Calculated properties

With DFT (PBEsol), we obtain for disilicon carbide in Fd-3m, No. 227 a bulk elastic modulus of 122 GPa.

Calculations on In2PAs in R-3m, No. 166 with MACE-MPA-0 (machine-learned potential) yield a bulk elastic modulus of 70 GPa.

With PET-OMat-S (machine-learned potential), we obtain for NiRu3Li4O8 in R-3m, No. 166 a bulk elastic modulus of 109 GPa.

Calculations on ZnAgLa in P-6m2, No. 187 with PET-OMat-S (machine-learned potential) yield a bulk elastic modulus of 50 GPa.

With GFN1-xTB (tight binding), we obtain for SiGe in P-3m1, No. 164 (on the lattice of SiSn) a bulk elastic modulus of 44 GPa.

With MACE-MPA-0 (machine-learned potential), we obtain for Ag4CaAs2 in R-3m, No. 166 a bulk elastic modulus of 58 GPa.

Calculations on Al2GaB3As6 in P3m1, No. 156 with MACE-MPA-0 (machine-learned potential) yield a bulk elastic modulus of 75 GPa.

With MACE-MPA-0+D3(BJ) (machine-learned potential), we obtain for BeHg2MgS4 in P3m1, No. 156 a bulk elastic modulus of 61 GPa.

With PET-OMat-S (machine-learned potential), we obtain for GaYSc2N4 in Pmmm, No. 47 a bulk elastic modulus of 178 GPa.

Calculations on Sn2SSe in R-3m, No. 166 (on the lattice of Pb2SSe) with PET-OMat-S (machine-learned potential) yield a bulk elastic modulus of 35 GPa.

With PET-OMat-S (machine-learned potential), we obtain for PbZnAc2 in Fm-3m, No. 225 a bulk elastic modulus of 36 GPa.

With MACE-MPA-0 (machine-learned potential), we obtain for ZnMgSi2O6 in R3, No. 146 a bulk elastic modulus of 179 GPa.